Computed values

ScZrTiTaO8 (I-4); GGA-PBE (remark: doubtful: the cell and its end members may not have kept one structure); alloy formation enthalpy from the I-4 parent compounds ScTi₂TaO₈ and ScZr₂TaO₈: 19.09 meV/atom